Calculated properties

| compound | space group | case | theory | remark | result |
|---|---|---|---|---|---|
| In₃GaP₃As | R3m, no. 160 | +1% biaxial strain in the (0001) plane | MACE-MPA-0+D3(BJ) (machine-learned potential) | - | elastic strain energy 2.025 meV per atom; half-trace of the in-plane stress tensor (compression negative) 1.278 GPa |
| TaW₂SnSe₃S₅ | P3m1, no. 156 | +2.4% biaxial strain in the (0001) plane, other dimensions held | PBE+D3(BJ) | doubtful | elastic strain energy 12.38 meV per atom |
| CrFeBr6 | - | sheet, -0.8% biaxial strain in its plane | PET-OMat-S (machine-learned potential) | not the ground state | elastic strain energy 0.705 meV per atom; avg. in-plane σ2D (tension > 0) -0.345 N/m |
| CoNi3Ge2Si2 | Pm | +1% biaxial strain in the (001) plane | SevenNet-l3i5 (machine-learned potential) | - | elastic strain energy 1.268 meV per atom; half-trace of the in-plane stress tensor (compression negative) 1.582 GPa |
| Ga₇AlP₃As₅ | Cm, no. 8 | -1.5% uniaxial strain along [001] | GFN1-xTB (tight binding) | - | elastic strain energy 1.411 meV per atom; uniaxial stress σ (positive in tension) -1.316 GPa |
| InScGaAlO₆ | R3, no. 146 | -0.75% uniaxial strain along [0001] | MACE-MPA-0 (machine-learned potential) | - | elastic strain energy 0.451 meV per atom; uniaxial stress σ (positive in tension) -1.766 GPa |
| Nb₂AsP | Cc, no. 9 | +1.6% biaxial strain in the (001) plane | r2SCAN | - | elastic strain energy 8.475 meV per atom; half-trace of the in-plane stress tensor (compression negative) 5.203 GPa |
| W₂MoSi₄Ge₂ | C2, no. 5 | -3.6% biaxial strain in the (001) plane | PBE | - | elastic strain energy 47.46 meV per atom; half-trace of the in-plane stress tensor (compression negative) -15.98 GPa |
| NbP | I4₁md, no. 109 | -1% biaxial strain in the (001) plane | PBE | - | elastic strain energy 4.043 meV per atom; half-trace of the in-plane stress tensor (compression negative) -3.854 GPa |
| WMoS₂Se₂ | Cm, no. 8 | +2.4% uniaxial strain along [001] | PET-OMAD-S+D3(BJ) (machine-learned potential) | - | elastic strain energy 6.116 meV per atom; uniaxial stress σ (positive in tension) 4.633 GPa |
| high quartz (SiO₂) | - | +3% shear strain between [11-20] and [1-100] | Tersoff (force field) | - | elastic strain energy 1.460 meV per atom; τ 1.092 GPa |
| zinc-blende AlP | - | -4.5% uniaxial strain along [110] | RPBE | - | elastic strain energy 17.89 meV per atom; uniaxial stress σ (positive in tension) -6.056 GPa |
| HfSnS₄ | P3̄m1, no. 164 | -1.6% uniaxial strain along [11-20] | PET-OMAD-S+D3(BJ) (machine-learned potential) | - | elastic strain energy 2.123 meV per atom; uniaxial stress σ (positive in tension) -2.106 GPa |
| W₃MoO₁₂ | P4mm, no. 99 | +0.75% biaxial strain in the (001) plane | PET-MAD-S 1.6 (machine-learned potential) | - | elastic strain energy 1.819 meV per atom; half-trace of the in-plane stress tensor (compression negative) 2.784 GPa |
| Cs₂CdZnO₃ | Pc, no. 7 | +3% biaxial strain in the (100) plane, other dimensions held | PBEsol | - | elastic strain energy 12.56 meV per atom; half-trace of the in-plane stress tensor (compression negative) 3.588 GPa |
| Ni₄SiGe₃ | Pm, no. 6 | +3% biaxial strain in the (010) plane, other dimensions held | PBE | doubtful | elastic strain energy 20.91 meV per atom |
| Zn₂Al₃ | C2/m, no. 12 | +2% biaxial strain in the (100) plane | MACE-MPA-0 (machine-learned potential) | - | elastic strain energy 2.089 meV per atom; half-trace of the in-plane stress tensor (compression negative) 1.067 GPa |
| ZrV₄N₅ | Immm, no. 71 | +1.2% uniaxial strain along [100] | GFN1-xTB (tight binding) | - | elastic strain energy 0.758 meV per atom; uniaxial stress σ (positive in tension) 3.403 GPa |
| SrCaRu₂O₆ | Amm2, no. 38 | -3% uniaxial strain along [010], other dimensions held | MACE-MPA-0 (machine-learned potential) | - | elastic strain energy 9.489 meV per atom; uniaxial stress σ (positive in tension) -8.325 GPa |
| GeSi₃ | P2/m, no. 10 | -0.5% uniaxial strain along [100] | PET-OMAD-S (machine-learned potential) | - | elastic strain energy 0.274 meV per atom; uniaxial stress σ (positive in tension) -0.844 GPa |
| TiAlO3 | R3c | +1% uniaxial strain along [1-100] | SevenNet-l3i5 (machine-learned potential) | - | elastic strain energy 0.661 meV per atom; uniaxial stress σ (positive in tension) 2.181 GPa |
| Zr2CN | R-3m | +1% biaxial strain in the (0001) plane | PET-MAD-S 1.6 (machine-learned potential) | - | elastic strain energy 3.490 meV per atom; half-trace of the in-plane stress tensor (compression negative) 4.397 GPa |
| HfZr₄CN₄ | R3̄m, no. 166 | +1.5% uniaxial strain along [0001] | PET-OMAD-S (machine-learned potential) | - | elastic strain energy 2.388 meV per atom; uniaxial stress σ (positive in tension) 4.298 GPa |
| NaAgCl₂ | P3̄m1, no. 164 | -2.25% biaxial strain in the (0001) plane, other dimensions held | PET-MAD-S 1.6 (machine-learned potential) | - | elastic strain energy 5.458 meV per atom; half-trace of the in-plane stress tensor (compression negative) -1.869 GPa |
| berndtite (SnS₂) | P3̄m1, no. 164 | +2% uniaxial strain along [1-100], other dimensions held | PBEsol+D3 | - | elastic strain energy 3.565 meV per atom; uniaxial stress σ (positive in tension) 2.584 GPa |
| AgCu₅Cl₆ | P3m1, no. 156 | -1.5% uniaxial strain along [11-20] | LDA | - | elastic strain energy 0.390 meV per atom; uniaxial stress σ (positive in tension) -0.376 GPa |
| MnFeNi6 | P4/mmm | +1.5% biaxial strain in the (100) plane | MEAM (force field) | - | elastic strain energy 3.667 meV per atom; half-trace of the in-plane stress tensor (compression negative) 3.412 GPa |
| NiB | P63/mmc | +3% biaxial strain in the (0001) plane | PET-OMat-S (machine-learned potential) | - | elastic strain energy 16.14 meV per atom; half-trace of the in-plane stress tensor (compression negative) 9.824 GPa |
| Ru₂Ir₅Co₅ | P3m1, no. 156 | -2.25% biaxial strain in the (0001) plane | PET-OMat-S (machine-learned potential) | - | elastic strain energy 23.15 meV per atom; half-trace of the in-plane stress tensor (compression negative) -13.15 GPa |
| Zr₃Se₂S₄ | P1̄, no. 2 | +1% biaxial strain in the (001) plane, other dimensions held | CHGNet 0.3.0+D3(BJ) (machine-learned potential) | - | elastic strain energy 1.381 meV per atom; half-trace of the in-plane stress tensor (compression negative) 0.986 GPa |
| ZnO | F4̄3m, no. 216 | -1.5% biaxial strain in the (110) plane | PBEsol | - | elastic strain energy 3.690 meV per atom; half-trace of the in-plane stress tensor (compression negative) -3.139 GPa |
| ZnTe | F-43m | +1.6% uniaxial strain along [001], other dimensions held | PBE | - | elastic strain energy 1.318 meV per atom; uniaxial stress σ (positive in tension) 0.998 GPa |